With r²SCAN, we obtain for ScPdCu2Ni2 [#44] a mean bond length at the Cu site for 6-fold coordination of 2.395 Å.